DFT results

Compound	Space group	Functional	Result
BaGa4Ge3	P4/mmm	r2SCAN meta-GGA	density of states within about 0.2 eV of the Fermi level 0.298 states/eV per atom
MoWN	Pmmn, No. 59	LAK	density of states within about 0.4 eV of the Fermi level 0.326 states/eV per atom